First-principles data

Formula & Case & Method & Remark & Result \\
\hline
a-InGaO (In:Ga = 2:1) & O atom (bonded to 3 In and 1 Ga; to 2 In and 1 Ga without the defect; 3.21 Å from the defect) at an O vacancy (charge 0; the missing O was bonded to 2 In and 1 Ga; nearest metals Ga at 1.7 Å, In at 1.9 Å, In at 2.4 Å, In at 3.0 Å and Ga at 3.1 Å) & DFT (r2SCAN) & such values missed their lab check; a learned potential made the glass & oxygen-17 quadrupolar coupling C_Q 3.14 MHz; quadrupole asymmetry parameter η 0.22 \\
amorphous oxide with a metal composition of In:Ga:Zn = 2:3:1 & O atom (bonded to 1 In and 2 Ga; 3.88 Å from the defect) at interstitial H (charge +1; as a hydroxyl; nearest metals Ga at 2.5 Å, In at 2.7 Å, In at 2.9 Å, Zn at 3.1 Å and Ga at 3.1 Å) & HSE06 on r²SCAN geometries & such values missed their lab check; a learned potential made the glass & oxygen-17 quadrupolar coupling C_Q 4.27 MHz \\
amorphous oxide with a metal composition of In:Ga:Zn = 3:1:1 & O atom (bonded to 1 In and 2 Ga at 1.84 to 2.22 Å), pristine structure from quench run 8 & LAK on r²SCAN geometries & such values missed their lab check; a learned potential made the glass & oxygen-17 quadrupolar coupling C_Q 4.21 MHz \\
a-InZnO (In:Zn = 1:2) & O atom (bonded to 1 In and 3 Zn at 2.06 to 2.20 Å), pristine structure from quench run 7 & LAK on r²SCAN geometries & such values missed their lab check; a learned potential made the glass & oxygen-17 quadrupolar coupling C_Q 4.61 MHz \\
amorphous oxide with a metal composition of In:Ga:Zn = 2:1:2 & O atom (bonded to 3 In and 1 Ga; 3.98 Å from the defect) at interstitial H (charge +1; as a hydroxyl; nearest metals In at 2.5 Å, In at 2.5 Å, In at 2.7 Å, Zn at 3.0 Å and In at 3.3 Å) & DFT (r2SCAN) & such values missed their lab check; a learned potential made the glass & oxygen-17 quadrupolar coupling C_Q 4.42 MHz; quadrupole asymmetry parameter η 0.29 \\
amorphous oxide with a metal composition of In:Ga:Zn = 1:3:6 & O atom (bonded to 1 In and 3 Zn; 3.86 Å from the defect) at interstitial H (charge +1; as a hydroxyl; nearest metals Zn at 2.3 Å, Zn at 2.4 Å, Zn at 2.5 Å, Ga at 2.8 Å and Zn at 2.8 Å) & HSE06 on r²SCAN geometries & such values missed their lab check; a learned potential made the glass & oxygen-17 quadrupolar coupling C_Q -1.75 MHz \\
a-GaZnO (Ga:Zn = 1:1) & O atom (neighbours Ga at 1.92 Å (which has 4 O), Ga at 1.94 Å (4 O), Ga at 2.02 Å (4 O), Zn at 2.05 Å (4 O); 3.96 Å from the defect) at an O vacancy (charge +2; the missing O was bonded to 2 Ga and 1 Zn; nearest metals Ga at 2.0 Å, Ga at 2.1 Å, Zn at 2.5 Å, Ga at 3.3 Å and Ga at 3.4 Å) & DFT (r2SCAN) & such values missed their lab check; a learned potential made the glass & oxygen-17 quadrupolar coupling C_Q -3.21 MHz; quadrupole asymmetry parameter η 0.10 \\
a-InZnO (In:Zn = 2:1) & O atom (bonded to 2 In and 2 Zn; 3.95 Å from the defect) at an O vacancy holding one H (charge -1; as H on metal; the missing O was bonded to 3 In and 1 Zn; nearest metals In at 1.8 Å, In at 2.3 Å, Zn at 2.7 Å, In at 3.7 Å and In at 3.8 Å) & LAK on r²SCAN geometries & such values missed their lab check; a learned potential made the glass; it may ionize in a larger cell; metals trap two of the electrons, and in HSE06 such forms are almost never as stable as charge +1; the sign means little, as η is near 1 & oxygen-17 quadrupolar coupling C_Q 0.91 MHz \\